DFT results

We ran SevenNet-0 (machine-learned potential) on Zr2VC (P-6m2) and found that its V/N is 16.5 Å^3/atom. We ran DFT-PBEsol on Ca2MgSbAs (Cmc21) and found that its transverse elastic wave velocity in the polycrystal is 2.755 km s⁻¹ and its θ_D^el is 304.9 K. We ran DFT (LDA) on AgCu5 (P4/mmm) and found that its density of states within about 0.2 eV of the Fermi energy is 0.289 states/eV per atom. We ran DFT (r2SCAN) on rhombohedral TaIrRhAl (R3m, no. 160) and found that its ΔE_f is -0.74 eV atom⁻¹. When rhombohedral RbLi2Sb (R-3m, no. 166) is calculated with DFT-PBEsol, the single-crystal elastic constant C13 is 1.30 GPa, the single-crystal elastic constant C33 is 26.38 GPa, the single-crystal elastic constant C44 is 5.45 GPa and the Hill-averaged Poisson ratio is 0.202. We ran DFT (LDA) on tetragonal Hf3Se2 (I4/mmm, no. 139) and found that its V/N is 19.8 Å^3/atom. We ran TASK on tetragonal CoNi3Ga4Ge4 (I-42m, no. 121) and found that its density of states within about 0.4 eV of the Fermi energy is 0.435 states/eV per atom. We ran DFT-PBEsol on rhombohedral ordered ScSi1.5Ge0.5 (R-3m, no. 166) (remark: without LO-TO splitting) and found that its highest Γ-point phonon frequency is 422 cm^-1. We ran PET-OMAD-S (machine-learned potential) on tetragonal SrFe2PAs (I4mm, no. 107) and found that its modulus of rigidity (Hill average) is 47.97 GPa, its isotropic Young's modulus in the Voigt–Reuss–Hill (VRH) scheme is 120.0 GPa, its single-crystal elastic constant C11 is 188.5 GPa, its single-crystal elastic constant C12 is 59.74 GPa, its single-crystal elastic constant C13 is 61.67 GPa and its single-crystal elastic constant C33 is 71.78 GPa. We ran LAK on cubic MgPdNiIn (F-43m, no. 216) and found that its ΔE_f is -0.34 eV atom⁻¹. We ran DFT-PBEsol on TaVC2 (Pmmn) and found that its lowest zone-centre optic mode frequency (negative when imaginary) is 122.6 cm^-1. When cubic barium silicide (-1% isotropic strain within the (111) plane) is calculated with hybrid DFT (HSE06), the lowest zone-centre optic mode frequency (negative when imaginary) is 57.72 cm^-1.